DFT results

Q: What does DFT-PBE give for Al3CoRu2 (P-3m1, #164)?
A: The near-Fermi-level density of states (DOS, window half-width ≈ 0.2 eV) is 0.695 states/eV per atom, the Drude plasma energy ħω_p averaged over directions is 5.397 eV, the Drude plasma frequency for light polarized in the basal plane is 5.451 eV, the Drude plasma energy ħω_p along the c axis is 5.286 eV, the product of resistivity and electron mean free path, averaged over directions is 8.942 10⁻¹⁶ Ω m² and the (ρλ)_ab is 9.185 10⁻¹⁶ Ω m².

Q: What does hybrid DFT (HSE06) give for N2ScY (P4/mmm, #123)?
A: The calculated lowest direct bandgap is 0.957 eV.